Simulation summary

tetragonal Y2PtGa8 (P4/mmm) by DFT-PBEsol -> density of states within about 0.4 eV of the Fermi energy 0.351 states/eV per atom
Ag2ZnSiO4 (Pc) by DFT-PBEsol -> theoretical largest energy gap near the Fermi level 0.568 eV, theoretical E_LUMO − E_HOMO 0.568 eV
trigonal Mg6Rh2Pd (P-3m1) by DFT-HSE06 -> density of states within about 0.2 eV of the Fermi energy 0.196 states/eV per atom
monoclinic TaMoRuCo2Rh3 (Pm) by MACE-MPA-0 (machine-learned potential) -> compression modulus 274 GPa
hexagonal Ti4InSiC2 (11-20) surface (P-6m2), 7.7 Å film by DFT-r2SCAN -> density of states within about 0.2 eV of the Fermi energy 0.520 states/eV per atom
tetragonal FeCoPd2As2 (P-4m2) by MACE-MPA-0 (machine-learned potential) -> V/N 14 Å³/atom
trigonal Pt2Ge (P31m) by DFT (LDA) -> density of states within about 0.4 eV of the Fermi energy 0.225 states/eV per atom
rhombohedral Ir2PdSn4 (R-3m) by SevenNet-l3i5 (machine-learned potential) (remark: without LO-TO splitting) -> highest optical phonon frequency at Γ 157 1/cm
tetragonal CaPtZnAl2 (100) surface (I4mm), 6.2 Å film by DFT-r2SCAN -> work function 3.8 eV
tetragonal W8Mo (I4/mmm) by DFT-PBEsol -> ΔHf 0.0 eV per atom
rhombohedral Ge7Si5C2 (R3m), Ga_Ge (site 7 of 7), 1 in 21 by DFT (LDA) -> density of states within about 0.4 eV of the Fermi energy 0.100 states/eV per atom
rhombohedral Pd3PtSe8 (R-3) by DFT-r2SCAN -> compression modulus 96 GPa
orthorhombic LiH3Si2O6 (Fdd2) by r²SCAN+D3(BJ) (remark: doubtful: it includes the strain energy of another functional's geometry) -> ΔHf -2.2 eV per atom
ZrPd2Sb (P63/mmc), (10-10) surface, 7.7 Å film by DFT-HSE06 -> theoretical band-gap energy 0.0 eV
trigonal TiTaSi (P31m), Ge_Si (6-fold site), 1 in 9 by DFT-r2SCAN -> energy of substitution 0.4 eV
monoclinic Cu3AgZn2Ge2Se8 (C2) by optPBE-vdW (remark: doubtful: it includes the strain energy of another functional's geometry) -> energy of mixing ΔE_mix (reference states: Ag2ZnGeSe4 and Cu2ZnGeSe4, both in space group I-42m) 5.884 meV per atom
tetragonal BaWO4 by WC -> c44 27.98 GPa, isotropic Poisson ratio (VRH) 0.326, polycrystalline longitudinal sound velocity 3.898 km/s, isotropic aggregate VS 1.979 km/s, Debye temperature from elastic wave velocities 259.1 K
La3HfSb5 (P63/mcm), Ca substituting for La, 1 in 12 by MACE-MPA-0 (machine-learned potential) -> energy of substitution 1.1 eV
NbVMo3 (Cmcm), (001) surface, 6.6 Å film by DFT-PBEsol -> density of states within about 0.2 eV of the Fermi energy 1.084 states/eV per atom
monoclinic Hf3ZrSe5Te3 (Cm) by optPBE-vdW -> theoretical E_LUMO − E_HOMO 0.000 eV
orthorhombic CaPdCd (010) surface (Pnma), 8.6 Å film by DFT-r2SCAN (remark: doubtful) -> density of states within about 0.2 eV of the Fermi energy 0.442 states/eV per atom
tetragonal RuNi4Al5 (101) surface (P4/mmm), 11.4 Å film by DFT-PBEsol -> density of states within about 0.2 eV of the Fermi energy 0.564 states/eV per atom
tetragonal RuPt2NiAl4 (I4/mmm), Ag_Ni, 1 in 4 by SOGGA -> density of states within about 0.4 eV of the Fermi energy 0.331 states/eV per atom
tetragonal Sc5PdNi4 (P4/mmm) by BEEF-vdW -> density of states within about 0.2 eV of the Fermi energy 0.688 states/eV per atom
rhombohedral V3C2 (R-3c) by rev-vdW-DF2 (remark: doubtful: it includes the strain energy of another functional's geometry) -> ΔHf -0.5 eV per atom
monoclinic CuBiO3 (001) surface (P21/c), 4.2 Å film by HISS -> ionization energy 7.1 eV
Co5NiAl6 (P2/m), (100) surface, 18.0 Å film by DFT-HSE06 -> work function 4.9 eV
MoPt5 (Cmmm) by DFT-r2SCAN -> ΔHf -0.2 eV per atom
tetragonal ZrCuGe (001) surface (P4/nmm), 20.0 Å film by DFT-HSE06 (remark: doubtful: it includes the strain energy of another functional's geometry) -> specific surface energy 2.0 J/m2
tetragonal LaNiGe (P4/nmm) by MACE-MPA-0 (machine-learned potential) -> V/N 21 Å³/atom
rhombohedral W4C3 (11-20) surface (R-3m), 4.5 Å film by DFT-PBEsol -> density of states within about 0.2 eV of the Fermi energy 0.664 states/eV per atom
CaI2, Br_I in a sheet, 1 in 24 by r²SCAN+rVV10 -> electron affinity (EA) 2.7 eV